Computed values

r²SCAN gives a gallium monoxide(001) slab (Imm2, orthorhombic) (remark: may be polar) a surface energy σ of 1.12 J m-2.

r²SCAN predicts that the (10-10) surface of AlHf3N2 (P63/mmc) has a surface energy σ of 1.81 J m-2.

r²SCAN gives a La₂PbO₂(103) slab (I4/mmm, tetragonal) a surface energy σ of 0.61 J m-2.

r²SCAN gives a GaCoMn(105) slab (I4mm, tetragonal) a surface energy σ of 1.77 J m-2.